Crystal  Symmetry  Case  Method  Result
ErCuGe  P6₃mc, hexagonal  -  r2SCAN meta-GGA  density 9.24 g/cm³; energy above competing phases -61 meV/atom; states at Fermi level 0.12 per eV per atom
SiS2  P21/c  S on Si's site  the study of a defect in DD-RSH-CAM (with r2SCAN+rVV10's lattice and size correction)  defect's donor level by DD-RSH-CAM, below the conduction-band bottom 3.26 eV; defect's acceptor level by DD-RSH-CAM, above the valence-band top 2.84 eV; defect's deepest level by DD-RSH-CAM, from the nearer band edge 2.17 eV
HfTiN2  C2/m  (31-1) surface, slab: large  r2SCAN meta-GGA  adsorption energy of CO by r2SCAN -0.926 eV
BaZnBiAs  I4/mmm, tetragonal  -  r2SCAN+rVV10  volume 28.1 Å³ per atom